DFT results

Crystal  Case  Theory  Remark  Result
an extra H atom in amorphous Ta2N  in one cell, at the highest saddle of the easiest endless path, with nearby atoms Ta 1.80, Ta 1.89, Ta 1.94 Å away  r2SCAN  a learned potential made the glass  imaginary vibrational frequency of H in the fixed host (lowest of three modes) 548 cm⁻¹; vibrational frequency of H in the fixed host (middle of three modes) 1386 cm⁻¹; vibrational frequency of H in the fixed host (highest of three modes) 1957 cm⁻¹
N_O defect in amorphous InGaZnO4 with a low mass density of 5.53 g cm⁻³  on O site, pre-defect bond distances 1.87 Å to Ga and 2.11/2.24/2.42 Å to In  HSE06  a learned potential made the glass; not checked against measurements, and a related check on crystals missed; the RPA puts such levels lower in energy; one site in one model; includes a lasting rearrangement of the glass  transition level below conduction band (+1/-1) 0.61 eV